Computed values

When Ti2Si2O7 in C2/m (+0.75% uniaxial strain along [010]) is calculated with DFT-PBEsol, the magnetic moment is 0.18 μB/atom.

We ran MS-B86bl on β-USi2 in P6/mmm and found that its magnetic moment is 0.60 μB/atom.

We ran r²SCAN+SOC on UZn2Ge2 in I4/mmm and found that its magnetic moment is 0.45 μB/atom.

When Ru3Ni2 in R-3m is calculated with SCAN+rVV10, the magnetic moment is 0.28 μB/atom.

We ran DFT-HSE06 on Fe2Co5Ni5 in C2/m (-1% biaxial strain in the (010) plane) and found that its magnetic moment is 1.64 μB/atom.

When C15 ScCo2 (on the lattice of UCo2) is calculated with DFT (LDA), the magnetic moment is 0.00 μB/atom.

When Heusler VCo2Sn is calculated with DFT-HSE06, the magnetic moment is 0.75 μB/atom. As measured, VCo2Sn (Fm-3m) has a saturation moment per atom of 0.302 μB (L2_1 Heusler).

We ran DFT-r2SCAN on HfMnCoRh in F-43m (+1% uniaxial strain along [001]) and found that its magnetic moment is 1.27 μB/atom.

When MnPt2 in C2/m is calculated with optPBE-vdW, the magnetic moment is 0.00 μB/atom.

We ran DFT-PBEsol on Mg4NiSTe4 in I-4 and found that its magnetic moment is 0.20 μB/atom.

When VSe in P63/mmc (+1% biaxial strain in the (0001) plane) is calculated with DFT-PBEsol (remark: not the ground state), the magnetic moment is 1.03 μB/atom.

We ran DFT (LDA) on Sr3Fe2O4Cl2 in I4/mmm and found that its magnetic moment is 0.60 μB/atom.